At the r2SCAN with HSE06 band edges level, tin on the yttrium site in orthorhombic yttrium fluoride (μ<sub>i</sub> = μ<sub>i</sub>(pure element) for every species) (remark: not checked against measurements) shows a formation energy (E<sub>F</sub> = E<sub>g</sub>/2) of 8.51 eV and a stable charge state q at midgap E<sub>F</sub> of -1 e.

At the r2SCAN+rVV10//rev-vdW-DF2 level, cyclo[CCHCHCHCH]_ads → cyclo[CCCHCHCH]_ads + H_ads at the Al/Ni-terminated NiAl(110) surface (remark: the same calculation in rev-vdW-DF2 missed its lab check) shows an activation barrier relative to the adsorbed reactant of 0.71 eV.

At the ωB97M-V//ωB97X-D3(BJ) level, the gas-phase dissociative electron attachment e⁻ + InMe2(OH) → InMe2⁻ + OH (remark: not checked against measurements) shows an E<sub>th</sub> (thermochemical, 0 K) of 2.76 eV.

At the HSE06 hybrid DFT level, chlorine in an interstitial position in anatase (titanium dioxide) (remark: this charge state isn't settled) shows a r<sub>min</sub>(Cl–O), charge state q = +5 of 1.51 Å, a r<sub>min</sub>(Cl–O), charge state q = +3 of 1.62 Å, a r<sub>min</sub>(Cl–O), charge state q = +1 of 1.71 Å and a r<sub>min</sub>(Cl–Ti), charge state q = -1 of 2.34 Å.